| compound | space group | functional | C44 [GPa] | C55 [GPa] | C66 [GPa] |
|---|---|---|---|---|---|
| Dy2Al3Ge4 | Cmce | DFT-r2SCAN | 62.5 | 43.6 | 49.0 |